Calculated properties

Task: estimate the HISS result for the F–H complex (F_O–H_i) in monoclinic hafnium(IV) oxide (P2_1/c) (on O bonded to 4 Hf at 2.20 Å on average, magnetization 1 μB per cell at charge -1 and 0 μB per cell at charge -2, not the lowest-energy form at charge -1) (remark: it has rearranged away from the named sites; one charge is never the lowest (negative U); the host also self-traps holes; such values missed their lab check).
Answer: full width at half maximum of the emission band at 0 K for hole capture at charge -2 0.50 eV

Task: estimate the DD-r²SCAN result for the H–O complex (H_i–O_i) in β-trisilicon tetranitride (spin state with total moment 1 μB for defect charge -2 and 0 μB for defect charge -3, metastable form of the defect at charge -2) (remark: one charge is never the lowest (negative U); the pair isn't bound at some charges; such values missed their lab check).
Answer: emission linewidth at 0 K for electron capture by the -2 charge state 0.82 eV and full width at half maximum of the emission band at 0 K for hole capture at charge -3 0.62 eV

Task: estimate the HISS result for W on Ga's site in β-Ga2O3 (C2/m) (on the Ga site with 6 O neighbours at a mean 2.00 Å, net spin 0 μB at charge +3 and 1 μB at charge +2) (remark: the host also self-traps holes; such values missed their lab check).
Answer: full width at half maximum of the emission band at 0 K for hole capture at charge +2 0.56 eV

Q: What does HISS give for Fe in an interstitial position (Fe_i) in 4H-carborundum (μ_tot(q = 0) = 2 μB, μ_tot(q = -1) = 1 μB) (remark: such values missed their lab check)?
A: The full width at half maximum of the emission band at 0 K for hole capture at charge -1 is 0.35 eV.